Simulation summary

We ran HSE06 on a complex of a substitutional O impurity and a substitutional O impurity (OC–OC) in cubic diamond (C) (charge +1, spin 1/2, about Cs symmetry, nucleus: C with 3 C at 1.47 to 1.49 Å, with the most spin) and found that its ¹³C hyperfine A-tensor eigenvalue closest to zero is 96.5 MHz, its intermediate-magnitude principal value of the ¹³C hyperfine tensor is 96.7 MHz, its largest-magnitude principal component of the carbon-13 HFC tensor is 326 MHz and its core-polarization contribution to the ¹³C isotropic hyperfine coupling constant is -91.7 MHz.